| Crystal | Space group | System | Theory | Extinction ratio of the wire grid at 193 nm [dB] | TM transmittance of the wire-grid polarizer at 193 nm [%] |
|---|---|---|---|---|---|
| BaBiO2I | Pnma | - | Meep, on r2SCAN with the gap of HSE06 | 39.2 | 25 |
| double perovskite Ba2MgWO6 | Fm-3m | gap: HSE06, wavelength: 193, period: 100, width: 30, height: 150 | Meep, on r2SCAN with the gap of HSE06 | 25.0 | 28 |
| ilmenite-type TiSnO3 | R-3 | gap: HSE06, wavelength: 193, period: 100, width: 30, height: 150 | Meep, on r2SCAN with the gap of HSE06 | 27.2 | 28 |
| BaSrC4 | Cmmm | - | Meep, on r2SCAN with the gap of HSE06 | 14.1 | 46 |
| Y2HPO2 | Cmcm | - | Meep, on r2SCAN+D4 with the gap of HSE06 | 38.4 | 27 |
| Hg4As6O11 | C2/c | - | Meep, on r2SCAN+rVV10 with the gap of HSE06 | 33.7 | 28 |
| brannerite-type zinc metavanadate | - | gap: HSE06, wavelength: 193, period: 100, width: 30, height: 150 | Meep, on r2SCAN with the gap of HSE06 | 34.0 | 29 |
| lead scandium antimonate | R3 | - | Meep, on r2SCAN with the gap of HSE06 | 36.2 | 20 |
| GdAlWO6 | Pna2_1 | - | Meep, on r2SCAN with the gap of HSE06 | 34.1 | 29 |
| La3MgS4 | R-3m | - | Meep, on r2SCAN | 30.2 | 27 |
| gadolinium zirconate pyrochlore | - | - | Meep, on r2SCAN with the gap of HSE06 | 12.6 | 26 |
| SrMgZnN2 | P3m1 | - | Meep, on r2SCAN with the gap of HSE06 | 47.2 | 27 |